Calculated properties

Compound, Case, Theory, Remark, Result
pristine TiN(100), "reaction [C4H9S]* + InMe3 → Me* + [C4H9S]InMe2 (InMe3 = trimethylindium) at a full inhibitor layer of butanethiol (bound by BuSH → C4H9S* + ½ H2; 5.6 per nm²), less one molecule per cell,, 10 Pa gas pressure, 1.78 nm² cell", transition-state theory on r2SCAN+rVV10, "not checked against measurements; from a constrained structure, not a true saddle; its electronic state is in doubt; the products lie above the transition state; the reference layer relaxed to a lower form; the top may be a constrained point on the way into the layer; with estimated vibrations", "activation energy of the reaction from the adsorbed state, from the local Arrhenius slope at 250 °C 0.42 eV; log10(ν / s⁻¹) of the reaction out of the adsorbed state at 250 °C 11.2; log10 k_fwd (k_fwd in s⁻¹, adsorbed reactant) at 250 °C 7.2"
Ru(0001) surface covered by disordered RuO2 with 3.8 OH/nm² (Ru native-oxide model), "reaction O-[C4H12NSi]* + Hf(NMe2)4 → O-Hf(NMe2)3* + [C4H12NSi]NMe2 (Hf(NMe2)4 = tetrakis(dimethylamido)hafnium) at a full inhibitor layer of bis(dimethylamino)dimethylsilane (bound by SiMe2(NMe2)2 + H* → SiC4H12N* + C2H7N; 1.9 per nm²), lateral cell area: 1.57 nm²", optB88-vdW//r2SCAN+rVV10, "not checked against measurements; from a constrained structure, not a true saddle; its electronic state is in doubt; one patch of a glass that a learned potential made", saddle-point energy relative to the isolated reactants 0.16 eV; transition-state energy relative to the adsorbed state 1.29 eV
bare ruthenium(0001), "reaction CoCp(CO)2 → C7H4CoO2* + H* (by C-H scission; CoCp(CO)2 = dicarbonyl(cyclopentadienyl)cobalt) at a full inhibitor layer of acetic acid (bound by AcOH → C2H3O2* + ½ H2; 7.6 per nm²), 10 Pa gas pressure, 1.57 nm² cell", transition-state theory on optB88-vdW//r2SCAN+rVV10, "not checked against measurements; a structure isn't fully relaxed; a surface atom is drawn up, over an unknown barrier; from a constrained structure, not a true saddle; the final products' energy is unknown; the inhibitors move aside, over an unknown barrier; with estimated vibrations", "log10(r_net / s⁻¹) per site at 150 °C, competing reactions neglected -67.2; log10(r_net / s⁻¹) per site at 250 °C, competing reactions neglected -54.7; log10(r_net / s⁻¹) per site at 350 °C, competing reactions neglected -46.1"
bare Cu(111), "reaction Ru(EtCp)(NC4H4) → Ru(EtCp)* + NC4H4* (Ru(EtCp)(NC4H4) = (ethylcyclopentadienyl)(pyrrolyl)ruthenium) at a full inhibitor layer of aniline (bound by aniline → C6H6N* + ½ H2; 5.4 per nm²), less one molecule per cell,, 1.48 nm² cell, gas at 10 Pa", transition-state theory on r2SCAN+rVV10, "not checked against measurements; a higher saddle may lie on the way; a surface atom is drawn up, over an unknown barrier; from a constrained structure, not a true saddle; with estimated vibrations", "log10(ν / s⁻¹) of the reaction out of the adsorbed state at 250 °C 13.4; log10 k_fwd (k_fwd in s⁻¹, adsorbed reactant) at 250 °C -13.7"
amorphous HfO2 with 6.7 OH per nm², "H2O adsorbed on a full inhibitor layer of benzotriazole (bound by benzotriazole + OH* → C6H4N3* + H2O; 4.2 per nm²), 1.19 nm² cell", transition-state theory on HSE06-D3(BJ)//r2SCAN+rVV10, r2SCAN+rVV10 missed its lab check on layers' densities and losses; one patch of a glass that a learned potential made, Arrhenius parameter Ea of molecular desorption at 250 °C 0.87 eV; log10 k_des (k_des in s⁻¹) for desorption of the intact molecule at 150 °C 6.2; log10 k_des (k_des in s⁻¹) for desorption of the intact molecule at 250 °C 8.2; log10 k_des (k_des in s⁻¹) for desorption of the intact molecule at 350 °C 9.5; log10 k_des (k_des in s⁻¹) for desorption of the intact molecule at 450 °C 10.5
"distorted cubic TaN(100), bare", "dicarbonyl(cyclopentadienyl)(ethyl)ruthenium adsorbed, lateral cell area: 1.54 nm²", transition-state theory on r2SCAN+rVV10, not checked against measurements; a structure isn't fully relaxed; the ideal slab's distortion is peculiar to this cell, Arrhenius parameter Ea of molecular desorption at 250 °C 2.96 eV; log10 of the prefactor of molecular desorption in s⁻¹ at 250 °C 20.2; log10 k_des (k_des in s⁻¹) for desorption of the intact molecule at 150 °C -15.2; log10 k_des (k_des in s⁻¹) for desorption of the intact molecule at 250 °C -8.4; log10 k_des (k_des in s⁻¹) for desorption of the intact molecule at 350 °C -3.8; log10 k_des (k_des in s⁻¹) for desorption of the intact molecule at 450 °C -0.5
NH2- and H-passivated Si(100)-(2×1) with one of each on every dimer and the NH2 groups lined up on a single side of the row, "reaction Si-H* + MoOCl4 → Si-Cl* + MoHOCl3, lateral cell area: 1.18 nm²", optB88-vdW//r2SCAN+rVV10, r2SCAN+rVV10 missed its lab check on barriers; an electron probably moves on adsorption, transition-state energy relative to the adsorbed state 0.86 eV
bare tungsten(110), "reaction HfCpCl3 → Hf(C5H5)Cl2* + Cl* (HfCpCl3 = trichloro(cyclopentadienyl)hafnium) at a full inhibitor layer of butanethiol (bound by BuSH → C4H9S* + ½ H2; 6.1 per nm²), 10 Pa gas pressure, 1.48 nm² cell", transition-state theory on r2SCAN+rVV10, "not checked against measurements; from a constrained structure, not a true saddle; its electronic state is in doubt; the final products' energy is unknown; with estimated vibrations", "log10(r_net / s⁻¹) per site at 150 °C, competing reactions neglected -62.8; log10(r_net / s⁻¹) per site at 250 °C, competing reactions neglected -51.2; log10(r_net / s⁻¹) per site at 350 °C, competing reactions neglected -43.2"